At the LDA level, Sc₂AgSn (F-43m) shows a density of states within about 0.2 eV of the Fermi level of 1.793 states/eV per atom and a mean Fermi velocity of 1.395 10⁵ m/s. At the LDA level, Hf₂TiNb₃N₆ (P3m1) (uniaxially strained by -1.5% along [11-20]) shows a lattice constant a of 3.087 Å, a lattice constant c of 15.21 Å, a density of 10.25 g/cm³, a mean distance to the nearest neighbour of 2.165 Å, a shortest distance from Nb to its first shell of neighbours of 2.181 Å and a longest distance from Nb to its first shell of neighbours of 2.215 Å. According to r2SCAN, Pt₂NiGe₂ (Amm2) (+1% [100] uniaxial strain, lateral dimensions fixed) has a calculated band gap of 0.0 eV. At the PBE level, LiCu₄PAs₂ (P4/mmm) (at 16 gigapascals) shows a density of states within about 0.2 eV of the Fermi level of 0.289 states/eV per atom. According to PBE, H₂CdTiO₄ (Pm) has a calculated band gap of 2.4 eV. At the PBE level, a nanosheet of GeSb₂Te₄ (in-plane strain: -1%, biaxial) (remark: doubtful) shows an ionization energy of 4.5 eV. At the PBE level, NaMoO₃ (R-3c) (initial space group R-3c) shows a calculated band gap of 0.0 eV. According to GFN1-xTB (tight binding), GeSi₅N₈ (I-4) (+2% (001) biaxial strain) has an energy relative to the unstrained cell of 7.813 meV/atom and a mean in-plane stress, positive in tension of 5.849 GPa. According to Stillinger-Weber (force field), Zn₅S₂SeTe₂ (R3m) has a bulk modulus of 96 GPa. At the LDA level, Ga (Fmmm) shows a density of states within about 0.4 eV of the Fermi level of 0.351 states/eV per atom and a highest zone-centre vibration of the computed cell of 183.7 cm⁻¹. At the SevenNet-l3i5 (machine-learned potential) level, Li₂CaMn₃O₈ (R-3m) shows a lowest optical phonon at the zone centre (negative if imaginary) of 70.47 cm⁻¹. At the PET-MAD-S 1.6 (machine-learned potential) level, TaNSe (P2₁/c) (uniaxially strained by -0.8% along [010]) shows a volume of 15 Å³ per atom.